With r2SCAN+rVV10, we obtain for the reaction SiH3CH3(g) → SiH3* + CH3* (dissociative adsorption; the two halves go to neighbouring atoms of two dimers in one row) at whichever two nearby dimer atoms give the lowest path (bare Ge and bare Ge) on clean germanium (001) surface with a 2×1 reconstruction (slab model with a 2.56 nm² lateral cell) (remark: this method missed its lab check on barriers; a lower path may exist) an E_a from the adsorbed state of 1.41 eV, a relative energy of the transition state (zero = separated reactants) of 0.88 eV, a reverse activation barrier E_a(rev) of 2.09 eV and an overall activation energy, largest rise from any state to a later one of 1.41 eV.

Calculations on the Y_Zr–N_O center in baddeleyite (zirconia) (charge -1, spin 1/2, on the O site with 4 Zr at a mean 2.21 Å, about C1 symmetry, nucleus: Y with 6 O at 2.15 to 2.34 Å and 1 N at 2.46 Å, part of the defect, 2.46 Å from the atom with the most spin) with r2SCAN on HSE06 geometries (remark: this charge is never the stable one) yield a N↑ − N↓ in the atom's Voronoi cell of 0.030 electrons.

With PBE0-D3(BJ)//ωB97X-D3(BJ), we obtain for the gas-phase dissociative electron attachment e⁻ + WOCl4(py) → WCl4(py) + O⁻ (py: pyridine) (remark: not checked against measurements) a reaction threshold energy from thermochemistry at 0 K of 4.26 eV.

Calculations on a top Al atom (originally bonded to 6 F) carrying 1 CO on (011̄2) surface of α-AlF₃ at its hexacoordinate site (periodic surface cell, 1.92 nm² in area) with r2SCAN+rVV10 (remark: a state may be metastable) yield a q_Bader(Al) of 2.64 e, a Σq_Bader over the ligands of 0.01 e, a Δz of the Al atom (positive outward) of -0.18 angstrom, a length of the shortest bond between Al and a surface atom of 1.75 angstrom and a N_b(Al–surface), remaining of 5.

Calculations on Rh on Al's site in α-Al2O3 (space group R-3c) (charge +1, spin 1/2, about C1 symmetry, nucleus: Al with 6 O at 1.82 to 2.05 Å, 2.7 Å from the atom with the most spin) with r2SCAN on HSE06 geometries (remark: the isotropic part lacks core polarization) yield an a_iso(²⁷Al) of 7.06 MHz and a ²⁷Al anisotropic hyperfine constant b (A∥ = a + 2b) of 1.33 MHz.

With DFT-PBEsol, we obtain for the band of the wag of NH2 bonded to Si (one mode per cell) at the reacting site before the step N-H* + SiMe3(NMe2) → N-SiMe3* + HNMe2 on amorphous Si₃N₄ surface terminated with 4.3 NH₂ and 4.3 NH groups per nm² (computational cell 1.2 nm² in area) (remark: not checked against measurements; one small patch, and a learned potential made the glass; less sure, as it couples to atoms that were held) an IR band intensity per simulation cell (electric field along the surface normal) of 21 km/mol.

With binary-encounter-Bethe (BEB) theory on G0W0 levels//ωB97X-D3(BJ), we obtain for gaseous i-C3F7I (name: heptafluoro-2-iodopropane) (remark: not checked against measurements) a Maxwellian electron-impact ionization rate coefficient at T_e = 2 eV of 2.1e-16 m³/s, a Maxwellian electron-impact ionization rate coefficient at T_e = 3 eV of 1.9e-15 m³/s, a Maxwellian electron-impact ionization rate coefficient at T_e = 5 eV of 1.4e-14 m³/s and a Maxwellian electron-impact ionization rate coefficient at T_e = 10 eV of 8.6e-14 m³/s.

With rev-vdW-DF2, we obtain for the reaction Rh(EtCp)(chd)* → Rh(cyclo[C(CHCH3)CHCHCHCH])(chd)* + H* on Rh(211) precovered with 7.9 O per nm² (1.78 nm² cell, chd: 1,3-cyclohexadiene) (remark: this method missed its lab check on clean surfaces' barriers; the layer rearranges into a higher form than its reference, and a lower one may exist; it binds differently on the clean surface) a change in transition-state energy from the clean surface, with both energies relative to the gas of 2.30 eV.